First-principles data

Within DFT-HSE06, trigonal HgY2O4 (space group #164) (temperature: 300) is found to have a BTE-predicted c-direction phonon thermal conductivity κph at room temperature in HSE06 of 6.00 W/mK.